At the HSE06 level, a C dangling bond (backed by three Si, a C adatom on the hollow site) near the interface of SiO2 on the polar faces of 4H-SiC (model 3) (0.4 Å into the amorphous SiO2 from interface 1, the Si face, (0001), of 4H-SiC against SiO2) (remark: one site in one model; this method missed its lab check) shows an A_iso(C-13) at the site of maximum spin density, q = 0 of 191.4 MHz.